C6H12N2O8 in P-1
functional: HISS
theoretical Eg: 6.1 eV

Ce2GeCl2 in P-3m1, at 8 GPa
functional: rev-vdW-DF2
(V − V0)/V0: -15.42 %